triclinic Sr2CoIrO6 (#2) was studied in r2SCAN+U, where its single-crystal elastic constant C24 equals -7.1 GPa, its single-crystal elastic constant C25 equals -13.0 GPa, its single-crystal elastic constant C26 equals 19.5 GPa, its single-crystal elastic constant C34 equals 4.5 GPa, its single-crystal elastic constant C35 equals 0.2 GPa and its single-crystal elastic constant C36 equals -7.3 GPa.